Simulation summary

At the r²SCAN+rVV10 level, Mo2NbSe2Te4 (P3m1) shows a density of states within about 0.4 eV of the Fermi level of 0.489 states/eV per atom.